First-principles data

Within r2SCAN, Pb3Cd in Pm-3m, #221 is found to have an energy of formation of 0.05 eV per atom.
TiAuCu3Se4 in P-43m, #215 was studied in r²SCAN+rVV10, where its energy of formation equals -0.46 eV per atom.
FeNaSe2 in I-42d, #122 was studied in r²SCAN+rVV10, where its energy of formation equals -0.73 eV per atom.
Ta2Te3 in C2/m, #12 was studied in optB86b-vdW, where its energy of formation equals -0.34 eV per atom.
KNa2HSe2 in P63mc was studied in r2SCAN, where its energy of formation equals -1.00 eV per atom.
Within r2SCAN, HfTi2S6 in R-3 is found to have an energy of formation of -1.59 eV per atom.
PtNb2 in Cmmm, #65 was studied in r2SCAN, where its energy of formation equals -0.53 eV per atom.
IrHf2Si2 in P4/mbm, #127 was studied in PBEsol, where its energy of formation equals -1.03 eV per atom.